Simulation summary

Within DFT-r2SCAN, NdIr$_5$ (No. 191) is found to have a 11 component of the elastic stiffness tensor in Voigt notation of 345 GPa, a 12 component of the elastic stiffness tensor in Voigt notation of 187 GPa, a 13 component of the elastic stiffness tensor in Voigt notation of 170 GPa, a 33 component of the elastic stiffness tensor in Voigt notation of 506 GPa and a 44 component of the elastic stiffness tensor in Voigt notation of 101 GPa.
Within r²SCAN+U, CaPbCu$_2$F$_8$ (No. 82) is found to have a nearest-neighbour bond length d(Cu–F) of 1.89 Å, a nearest-neighbour bond length d(Ca–F) of 2.31 Å and a nearest-neighbour bond length d(Pb–F) of 2.47 Å.
Within r²SCAN+U, CuVO$_3$F (No. 2) is found to have an average spin moment m$_s$ per Cu site including the moments it induces of 1 μ_B.
Within DFT-r2SCAN, MgIr2Al3 (Cmmm) is found to have an average Bader charge of Mg of 1.53 e, an average Bader charge of Ir of -3.69 e and an average Bader charge of Al of 1.95 e.